DFT results

According to r2SCAN ΔSCF on r2SCAN+rVV10 geometries, an In atom (in C6H15InN; bonded to 2 C and N, and to O of the surface) of reacted (3-dimethylaminopropyl)dimethylindium (split into C6H15InN (on O) and CH3 (on In)) on bare amorphous InGaZnO4 (coverage 0.86 per nm²) (remark: its lab check passed, but had no case like this; one small patch, and a learned potential made the glass; other products may be lower) has a core-level In 3d5/2 binding-energy shift (relative to the substrate's own line) of 0.00 eV, an initial-state part of the In 3d5/2 shift (relative to the substrate's own line) of -0.05 eV and a final-state (screening) part of the In 3d5/2 shift (relative to the substrate's own line) of 0.05 eV.